We ran r2SCAN+rVV10 on I-4 Ni3P(110) on F-43m ZnTe(110) and found that its closest atomic contact across the interface is 2.38 Å and its interfacial dipole energy is 0.47 eV.
We ran r2SCAN+rVV10 on Ti<sub>3</sub>O(10-10) [P-31c]/La<sub>2</sub>Si<sub>2</sub>O<sub>7</sub>(001) [P2<sub>1</sub>/c] and found that its closest atomic contact across the interface is 1.96 Å and its interfacial dipole energy is -0.36 eV.
We ran r2SCAN+rVV10 on ZrNi<sub>3</sub>(10-11) [P6<sub>3</sub>/mmc]/Sr<sub>2</sub>TiO<sub>4</sub>(110) [I4/mmm] and found that its closest atomic contact across the interface is 2.06 Å and its interfacial dipole energy is 0.77 eV.
When Fd-3m TiW(100) [bcc (100)] on P21/m TiS3(10-1) is calculated with r2SCAN+rVV10, the closest atomic contact across the interface is 2.34 Å and the interfacial dipole energy is -0.86 eV.